At the DD-r2SCAN level, lead incorporated on the magnesium sublattice in rock-salt magnesium oxide (total spin moment of 1 μB in the +1 charge state and 0 μB in the 0 charge state) (remark: such values missed their lab check) shows a Franck–Condon energy EFC in final charge state +1, from the ground-state geometry of initial charge state 0 of 1.24 eV, a Huang-Rhys parameter for charge state +1, from the relaxed geometry of charge state 0 of 15, an effective phonon energy at charge +1, +1/0 configuration coordinate of 78 meV, a Franck–Condon energy EFC in final charge state 0, from the ground-state geometry of initial charge state +1 of 1.33 eV, a Huang-Rhys parameter for charge state 0, from the relaxed geometry of charge state +1 of 16 and an effective phonon energy at charge 0, +1/0 configuration coordinate of 80 meV.

At the HISS level, selenium incorporated on the oxygen sublattice in monoclinic gallium oxide (O site surrounded by 3 Ga atoms averaging 1.91 Å away, m_tot(q = +3) = 1 μB, m_tot(q = +2) = 0 μB) (remark: one charge is never the lowest (negative U); such values missed their lab check) shows a Franck–Condon energy EFC in final charge state +3, from the ground-state geometry of initial charge state +2 of 1.15 eV, a Huang-Rhys parameter for charge state +3, from the relaxed geometry of charge state +2 of 38, an effective phonon energy at charge +3, +3/+2 configuration coordinate of 25 meV, a Franck–Condon energy EFC in final charge state +2, from the ground-state geometry of initial charge state +3 of 1.32 eV, a Huang-Rhys parameter for charge state +2, from the relaxed geometry of charge state +3 of 40 and an effective phonon energy at charge +2, +3/+2 configuration coordinate of 28 meV.

According to HISS, strontium incorporated on the hafnium sublattice in hafnium oxide (HfO2) (Pca2_1) (total spin moment of 0 μB in the 0 charge state and 1 μB in the -1 charge state) (remark: a lower electronic state was found; one charge is never the lowest (negative U); such values missed their lab check) has a Franck–Condon energy EFC in final charge state 0, from the ground-state geometry of initial charge state -1 of 2.90 eV, a Huang-Rhys parameter for charge state 0, from the relaxed geometry of charge state -1 of 77, an effective phonon energy at charge 0, 0/-1 configuration coordinate of 35 meV and an effective phonon energy at charge -1, 0/-1 configuration coordinate of 24 meV.

According to r²SCAN, aluminum incorporated on the carbon sublattice in 4H-silicon carbide (at a hexagonal (h) C lattice site, total spin moment 2 μB in the +1 charge state and 1 μB in the 0 charge state) (remark: the same atoms are lower as another defect; the spin is unsure; such values missed their lab check) has a Franck–Condon energy EFC in final charge state +1, from the ground-state geometry of initial charge state 0 of 0.34 eV, a Huang-Rhys parameter for charge state +1, from the relaxed geometry of charge state 0 of 5.2, an effective phonon energy at charge +1, +1/0 configuration coordinate of 57 meV, a Franck–Condon energy EFC in final charge state 0, from the ground-state geometry of initial charge state +1 of 0.35 eV, a Huang-Rhys parameter for charge state 0, from the relaxed geometry of charge state +1 of 5.2 and an effective phonon energy at charge 0, +1/0 configuration coordinate of 59 meV.

According to DD-r2SCAN, tantalum incorporated on the hafnium sublattice in HZO (HfZrO4) (Pc) (total spin moment of 2 μB in the -1 charge state and 1 μB in the -2 charge state) (remark: one charge is never the lowest (negative U); from an extrapolated curve; such values missed their lab check) has a Franck–Condon energy EFC in final charge state -2, from the ground-state geometry of initial charge state -1 of 1.57 eV and a Huang-Rhys parameter for charge state -2, from the relaxed geometry of charge state -1 of 60.

At the DD-r2SCAN level, Hf on Al's site in θ-Al2O3 (C2/m) (on the Al site with 6 O neighbours at a mean 1.93 Å, net spin 1 μB at charge 0 and 0 μB at charge -1) (remark: such values missed their lab check) shows a Franck–Condon energy EFC in final charge state 0, from the ground-state geometry of initial charge state -1 of 1.82 eV, a Huang-Rhys parameter for charge state 0, from the relaxed geometry of charge state -1 of 49, an effective phonon energy at charge 0, 0/-1 configuration coordinate of 32 meV, a Franck–Condon energy EFC in final charge state -1, from the ground-state geometry of initial charge state 0 of 1.83 eV, a Huang-Rhys parameter for charge state -1, from the relaxed geometry of charge state 0 of 35 and an effective phonon energy at charge -1, 0/-1 configuration coordinate of 47 meV.

At the DD-r2SCAN level, Nb on C's site in C (Fd-3m) (net spin 1 μB at charge 0 and 2 μB at charge -1) (remark: such values missed their lab check) shows a Franck–Condon energy EFC in final charge state 0, from the ground-state geometry of initial charge state -1 of 0.05 eV, a Huang-Rhys parameter for charge state 0, from the relaxed geometry of charge state -1 of 0.67, an effective phonon energy at charge 0, 0/-1 configuration coordinate of 73 meV, a Franck–Condon energy EFC in final charge state -1, from the ground-state geometry of initial charge state 0 of 0.05 eV, a Huang-Rhys parameter for charge state -1, from the relaxed geometry of charge state 0 of 0.70 and an effective phonon energy at charge -1, 0/-1 configuration coordinate of 78 meV.

According to HISS, a zirconium–oxygen defect pair (Zr_Si–O_i) in low quartz (silica) (spin-polarized, total moment 1 μB at charge state -1 and 0 μB at charge state -2, not the lowest-energy structure but a metastable one at charge state -1) (remark: such values missed their lab check) has a Franck–Condon energy EFC in final charge state -1, from the ground-state geometry of initial charge state -2 of 1.96 eV, a Huang-Rhys parameter for charge state -1, from the relaxed geometry of charge state -2 of 52, an effective phonon energy at charge -1, -1/-2 configuration coordinate of 33 meV, a Franck–Condon energy EFC in final charge state -2, from the ground-state geometry of initial charge state -1 of 2.18 eV, a Huang-Rhys parameter for charge state -2, from the relaxed geometry of charge state -1 of 51 and an effective phonon energy at charge -2, -1/-2 configuration coordinate of 39 meV.

At the HISS level, nitrogen incorporated on the oxygen sublattice in monoclinic zirconia (O site surrounded by 3 Zr atoms averaging 2.09 Å away, m_tot(q = +1) = 0 μB, m_tot(q = 0) = 1 μB) (remark: one charge is never the lowest (negative U); a lower electronic state was found; such values missed their lab check) shows a Franck–Condon energy EFC in final charge state +1, from the ground-state geometry of initial charge state 0 of 2.69 eV.

According to r²SCAN, a germanium vacancy in alpha-quartz germanium dioxide (spin-polarized, total moment 0 μB at charge state -2 and 1 μB at charge state -3, not the lowest-energy structure but a metastable one at charge state -2) (remark: a lower electronic state was found; one charge is never the lowest (negative U); an unsure charge correction; from an extrapolated curve; such values missed their lab check) has a Franck–Condon energy EFC in final charge state -3, from the ground-state geometry of initial charge state -2 of 2.70 eV.

According to HISS, a beryllium–zinc defect pair (Be_Ga–Zn_Ga) in wurtzite gallium nitride (P6_3mc) (total spin moment of 1 μB in the +1 charge state and 0 μB in the 0 charge state) (remark: one charge is never the lowest (negative U); such values missed their lab check) has a Franck–Condon energy EFC in final charge state +1, from the ground-state geometry of initial charge state 0 of 1.23 eV, a Huang-Rhys parameter for charge state +1, from the relaxed geometry of charge state 0 of 22, an effective phonon energy at charge +1, +1/0 configuration coordinate of 53 meV, a Franck–Condon energy EFC in final charge state 0, from the ground-state geometry of initial charge state +1 of 1.23 eV, a Huang-Rhys parameter for charge state 0, from the relaxed geometry of charge state +1 of 25 and an effective phonon energy at charge 0, +1/0 configuration coordinate of 47 meV.

According to HSE, a germanium–hydrogen defect pair (Ge_Si–H_i) in beta-silicon nitride (P6_3/m) (spin-polarized, total moment 1 μB at charge state -2 and 0 μB at charge state -3, not the lowest-energy structure but a metastable one at charge state -2) (remark: it has rearranged away from the named sites; one charge is never the lowest (negative U); the pair isn't bound at some charges; such values missed their lab check) has a Franck–Condon energy EFC in final charge state -2, from the ground-state geometry of initial charge state -3 of 1.43 eV, a Huang-Rhys parameter for charge state -2, from the relaxed geometry of charge state -3 of 39, an effective phonon energy at charge -2, -2/-3 configuration coordinate of 32 meV, a Franck–Condon energy EFC in final charge state -3, from the ground-state geometry of initial charge state -2 of 1.54 eV, a Huang-Rhys parameter for charge state -3, from the relaxed geometry of charge state -2 of 45 and an effective phonon energy at charge -3, -2/-3 configuration coordinate of 31 meV.

According to DD-r2SCAN, Rh on Ti's site in tetragonal SrTiO3 (I4/mcm) (net spin 2 μB at charge +1 and 1 μB at charge 0) (remark: depends on the cell's size; may include a distortion of the host itself; such values missed their lab check) has a Franck–Condon energy EFC in final charge state +1, from the ground-state geometry of initial charge state 0 of 0.84 eV, a Huang-Rhys parameter for charge state +1, from the relaxed geometry of charge state 0 of 16, an effective phonon energy at charge +1, +1/0 configuration coordinate of 40 meV, a Franck–Condon energy EFC in final charge state 0, from the ground-state geometry of initial charge state +1 of 0.89 eV, a Huang-Rhys parameter for charge state 0, from the relaxed geometry of charge state +1 of 17 and an effective phonon energy at charge 0, +1/0 configuration coordinate of 42 meV.

According to DD-r2SCAN, a hydrogen interstitial defect in zinc-blende ZnTe (total spin moment of 1 μB in the 0 charge state and 0 μB in the -1 charge state) (remark: one charge is never the lowest (negative U); from an extrapolated curve; such values missed their lab check) has a Franck–Condon energy EFC in final charge state 0, from the ground-state geometry of initial charge state -1 of 1.03 eV.

At the r²SCAN level, tin incorporated on the lanthanum sublattice in hexagonal lanthanum oxide (P-3m1) (spin-polarized, total moment 0 μB at charge state +1 and 1 μB at charge state 0, not the lowest-energy structure but a metastable one at charge state 0) (remark: one charge is never the lowest (negative U); such values missed their lab check) shows a Franck–Condon energy EFC in final charge state +1, from the ground-state geometry of initial charge state 0 of 1.93 eV.

According to DD-r2SCAN, vanadium incorporated on the tin sublattice in rutile tin dioxide (P4_2/mnm) (total spin moment of 0 μB in the +1 charge state and 1 μB in the 0 charge state) (remark: such values missed their lab check) has a Franck–Condon energy EFC in final charge state +1, from the ground-state geometry of initial charge state 0 of 0.91 eV, a Huang-Rhys parameter for charge state +1, from the relaxed geometry of charge state 0 of 24, an effective phonon energy at charge +1, +1/0 configuration coordinate of 31 meV, a Franck–Condon energy EFC in final charge state 0, from the ground-state geometry of initial charge state +1 of 1.24 eV, a Huang-Rhys parameter for charge state 0, from the relaxed geometry of charge state +1 of 35 and an effective phonon energy at charge 0, +1/0 configuration coordinate of 31 meV.

According to r²SCAN, Au on Si's site next to interstitial C in diamond cubic Si (Fd-3m) (net spin 0 μB at charge -1 and 1 μB at charge -2) (remark: the same atoms are lower as another defect; the spin is unsure; may be a broken-symmetry spin state; one charge would lose its carrier to a band; such values missed their lab check) has a Franck–Condon energy EFC in final charge state -1, from the ground-state geometry of initial charge state -2 of 0.07 eV, a Huang-Rhys parameter for charge state -1, from the relaxed geometry of charge state -2 of 3.3, an effective phonon energy at charge -1, -1/-2 configuration coordinate of 21 meV, a Franck–Condon energy EFC in final charge state -2, from the ground-state geometry of initial charge state -1 of 0.05 eV, a Huang-Rhys parameter for charge state -2, from the relaxed geometry of charge state -1 of 2.7 and an effective phonon energy at charge -2, -1/-2 configuration coordinate of 20 meV.

At the HISS level, a bismuth–carbon defect pair (Bi_Ge–C_Ge) in germanium-I (total spin moment of 1 μB in the 0 charge state and 0 μB in the -1 charge state) (remark: such values missed their lab check) shows a Franck–Condon energy EFC in final charge state 0, from the ground-state geometry of initial charge state -1 of 0.15 eV, a Huang-Rhys parameter for charge state 0, from the relaxed geometry of charge state -1 of 7.1, an effective phonon energy at charge 0, 0/-1 configuration coordinate of 21 meV, a Franck–Condon energy EFC in final charge state -1, from the ground-state geometry of initial charge state 0 of 0.12 eV, a Huang-Rhys parameter for charge state -1, from the relaxed geometry of charge state 0 of 5.9 and an effective phonon energy at charge -1, 0/-1 configuration coordinate of 21 meV.

According to HSE, ruthenium incorporated on the indium sublattice in zinc-blende indium phosphide (total spin moment of 1 μB in the 0 charge state and 2 μB in the -1 charge state) (remark: such values missed their lab check) has a Franck–Condon energy EFC in final charge state 0, from the ground-state geometry of initial charge state -1 of 0.19 eV, a Huang-Rhys parameter for charge state 0, from the relaxed geometry of charge state -1 of 13, an effective phonon energy at charge 0, 0/-1 configuration coordinate of 14 meV, a Franck–Condon energy EFC in final charge state -1, from the ground-state geometry of initial charge state 0 of 0.19 eV, a Huang-Rhys parameter for charge state -1, from the relaxed geometry of charge state 0 of 12 and an effective phonon energy at charge -1, 0/-1 configuration coordinate of 14 meV.

According to HSE, a silicon–vacancy defect pair (Si_As–V_As) in zinc-blende gallium arsenide (F-43m) (total spin moment of 0 μB in the 0 charge state and 1 μB in the -1 charge state) (remark: one charge is never the lowest (negative U); such values missed their lab check) has a Franck–Condon energy EFC in final charge state 0, from the ground-state geometry of initial charge state -1 of 0.39 eV, a Huang-Rhys parameter for charge state 0, from the relaxed geometry of charge state -1 of 33, an effective phonon energy at charge 0, 0/-1 configuration coordinate of 11 meV, a Franck–Condon energy EFC in final charge state -1, from the ground-state geometry of initial charge state 0 of 0.47 eV, a Huang-Rhys parameter for charge state -1, from the relaxed geometry of charge state 0 of 38 and an effective phonon energy at charge -1, 0/-1 configuration coordinate of 12 meV.

At the HSE level, a fluorine–fluorine defect pair (F_i–F_i) in IGZO (InGaZnO4) (P2/m) (cation-ordered structure, total magnetic moment 0 μB for q = 0 and 1 μB for q = -1, metastable configuration at q = 0) (remark: a lower electronic state was found; it has rearranged away from the named sites; one charge is never the lowest (negative U); from an extrapolated curve; such values missed their lab check) shows a Franck–Condon energy EFC in final charge state -1, from the ground-state geometry of initial charge state 0 of 6.14 eV.

According to HISS, carbon incorporated on the aluminum sublattice in wurtzite aluminum nitride (P6_3mc) (spin-polarized, total moment 0 μB at charge state -1 and 1 μB at charge state -2, not the lowest-energy structure but a metastable one at charge state -1) (remark: it has rearranged away from the named sites; one charge is never the lowest (negative U); from an extrapolated curve; such values missed their lab check) has a Franck–Condon energy EFC in final charge state -2, from the ground-state geometry of initial charge state -1 of 3.08 eV.